Calculated properties

With PET-MAD-S 1.6 (machine-learned potential), we obtain for ordered Hf0.4Zr0.6N (#139) a c44 of 95.82 GPa, a Poisson's ratio (Voigt–Reuss–Hill average) of 0.246, a polycrystalline P-wave velocity of 6.336 km/s, a v_t (polycrystal) of 3.679 km/s and a θ_D^el of 531.6 K.
Calculations on Pt2ZrSi2 (#129) with PET-OMat-S (machine-learned potential) yield a c44 of 54.87 GPa, a Poisson's ratio (Voigt–Reuss–Hill average) of 0.381, a polycrystalline P-wave velocity of 4.674 km/s, a v_t (polycrystal) of 2.051 km/s and a θ_D^el of 271.7 K.
With PET-OMat-S (machine-learned potential), we obtain for ScYCSe (#186) a c44 of 72.21 GPa, a Poisson's ratio (Voigt–Reuss–Hill average) of 0.222, a polycrystalline P-wave velocity of 6.240 km/s, a v_t (polycrystal) of 3.731 km/s and a θ_D^el of 465.5 K.
Calculations on Ni3PtFe3 (#107) with PET-OMat-S (machine-learned potential) (remark: doubtful: it relaxed to a cell whose proportions differ from the given one's by over 8%) yield a c44 of 76.77 GPa, a Poisson's ratio (Voigt–Reuss–Hill average) of 0.341, a polycrystalline P-wave velocity of 4.977 km/s, a v_t (polycrystal) of 2.446 km/s and a θ_D^el of 356.9 K.
Calculations on Cu2AgSrSb2 (#164) with PET-MAD-S 1.6 (machine-learned potential) yield a c44 of 20.40 GPa, a Poisson's ratio (Voigt–Reuss–Hill average) of 0.383, a polycrystalline P-wave velocity of 3.391 km/s, a v_t (polycrystal) of 1.477 km/s and a θ_D^el of 176.9 K.
With SevenNet-0 (machine-learned potential), we obtain for TiSiO4 (#113) a c44 of 131.6 GPa, a Poisson's ratio (Voigt–Reuss–Hill average) of 0.269, a polycrystalline P-wave velocity of 10.06 km/s, a v_t (polycrystal) of 5.657 km/s and a θ_D^el of 890.6 K.
Calculations on Zn4BeS5 (#119) with PET-OMAD-S (machine-learned potential) yield a c44 of 51.96 GPa, a Poisson's ratio (Voigt–Reuss–Hill average) of 0.291, a polycrystalline P-wave velocity of 5.745 km/s, a v_t (polycrystal) of 3.118 km/s and a θ_D^el of 394.1 K.
Calculations on AgW6 (#148) with PET-OMAD-S (machine-learned potential) yield a c44 of 87.16 GPa, a Poisson's ratio (Voigt–Reuss–Hill average) of 0.344, a polycrystalline P-wave velocity of 4.711 km/s, a v_t (polycrystal) of 2.297 km/s and a θ_D^el of 306.4 K.